r²SCAN predicts that tetragonal IrPt12Rh2 (I4/m) (at 10 gigapascals) has a calculated bandgap energy of 0.00 eV. HSE gives rhombohedral Lu2SeSn (R-3m) a calculated bandgap energy of 0.00 eV.